r2SCAN+rVV10 run on Pd cluster of 5 atoms on the Si(111) surface, each top Si site bearing a single CH₃, minimum-energy configuration found, non-reacted with the surface (remark: this method missed its lab check; may include a change of the surface itself; rests on an intact structure that is metastable against reacting with the surface) finished: binding energy per atom against free atoms (positive if bound) = 2.45 eV
HSE06+D3(BJ)//r2SCAN+rVV10 run on 2-atom rhodium cluster on an unsupported MoS₂ monolayer with one out of 16 upper-layer S atoms missing, minimum-energy configuration found, non-reacted with the surface (remark: the same calculation in r2SCAN+rVV10 missed its lab check) finished: binding energy per atom against free atoms (positive if bound) = 3.80 eV